Within DFT-r2SCAN, the (100) surface of tetragonal BaMgPtGe2 (I-4m2) (6.6 Å film) is found to have a calculated E_gap of 0.00 eV.